DFT results

| compound | symmetry | system | method | remark | E_form [eV] |
|---|---|---|---|---|---|
| Ag₂Ba₅Sn | Fmmm | neutral Agᵢ center, pure-element reservoirs, 32-atom supercell | HSE06 | doubtful: it includes the strain energy of another functional's geometry | 0.49 |
| Ta3Cu2 | I4/mmm | neutral Ta vacancy (9-fold site), 25-atom cell, Cu-rich | PET-OMat-S (machine-learned potential) | - | 2.56 |
| MoS₄W | - | neutral V_{Mo} center in a sheet, pure-element reservoirs, 24-atom supercell | r²SCAN | - | 7.17 |
| AuCMn₂ | P6₃/mmc | neutral V_{Au} center, pure-element reservoirs, 32-atom supercell | PET-OMat-S (machine-learned potential) | - | 1.12 |
| ClCuH₃N | I2₁3 | neutral V_{Cu} center, pure-element reservoirs, 48-atom supercell | HSE06 | doubtful: it includes the strain energy of another functional's geometry | 2.22 |
| CuFePt | Imm2 | neutral V_{Cu} center, pure-element reservoirs, 27-atom supercell | SevenNet-l3i5 (machine-learned potential) | doubtful: it relaxed to a cell whose proportions differ from the given one's by over 8% | 0.85 |
| Ni₅V₃ | Pbam | neutral vanadium on the Ni site (site 3 of 3), nickel-rich, 32 atoms/cell | PBEsol | - | 1.30 |
| AlCuTi₆ | P6̄m2 | neutral V_{Ti} center (site 1 of 2), pure-element reservoirs, 24-atom supercell | PET-MAD-S 1.6 (machine-learned potential) | - | 2.18 |
| CoSn₂Zr₆ | P6̄2m | neutral V_{Sn} center, pure-element reservoirs, 27-atom supercell | r²SCAN | - | 3.46 |
| Ag₁₄GaSn | Amm2 | neutral V_{Ag} center (site 4 of 7), pure-element reservoirs, 32-atom supercell | LDA | doubtful: it includes the strain energy of another functional's geometry | 1.17 |
| Y2GaSi2 | P4/mbm | neutral Y vacancy, 30-atom cell, from the pure elements | HSE06 | doubtful: it includes the strain energy of another functional's geometry | 3.66 |
| AsAuC₂Ti₄ | P6̄m2 | neutral As_{Au} center, pure-element reservoirs, 32-atom supercell | OFR2 | doubtful: it includes the strain energy of another functional's geometry | -0.70 |
| As₃La₆Se₂Te | P1̄ | neutral V_{La} center (next to 3 As, 1 Se and 2 Te), pure-element reservoirs, 36-atom supercell | PET-OMat-S (machine-learned potential) | - | 2.99 |
| BiO₄Te | Cc | neutral V_{Te} center (3-fold site), pure-element reservoirs, 24-atom supercell | vdW-DF-cx | doubtful: it includes the strain energy of another functional's geometry | 6.31 |
| P₃V₅ | P6₃/mcm | neutral Cᵢ center, phosphorus-rich, 32 atoms/cell | N12 | doubtful: it includes the strain energy of another functional's geometry | -1.19 |
| Ga4Se3S | C2/m | neutral Se-on-Ga antisite (site 4 of 4), 32-atom cell, from the pure elements | r2SCAN+D3(BJ) | - | 2.76 |
| Al₅As₄In₂Sb₃ | Cm | neutral As_{Al} center (site 4 of 5), pure-element reservoirs, 42-atom supercell | HSE06 | doubtful: it includes the strain energy of another functional's geometry | 2.17 |
| BaMgPdZn | R3m | neutral V_{Ba} center, pure-element reservoirs, 32-atom supercell | HSE06 | doubtful: it includes the strain energy of another functional's geometry | 2.25 |
| CdZnGeO4 | Cmcm | neutral Zn-on-Cd antisite, 28-atom cell, from the pure elements | r²SCAN | - | -0.06 |
| Hf₃N₅Zr₂ | Cm | neutral V_{Hf} center (site 2 of 3), pure-element reservoirs, 30-atom supercell | PET-MAD-S 1.6 (machine-learned potential) | - | 2.49 |
| Al₂GaN₆Sc₃ | P3̄m1 | neutral Sc_{Ga} center, pure-element reservoirs, 48-atom supercell | MACE-MPA-0 (machine-learned potential) | - | -3.45 |
| B₂Ca₃Pt₆Si | C2/m | neutral Bᵢ center, pure-element reservoirs, 36-atom supercell | r²SCAN | - | 2.21 |
| Ca5Mg4Al | P4/mmm | neutral Al vacancy, 40-atom cell, from the pure elements | PET-OMAD-S (machine-learned potential) | - | 0.65 |
| UPd5Al2 | Fmmm | neutral N interstitial, 32-atom cell, from the pure elements | PBEsol | - | -0.12 |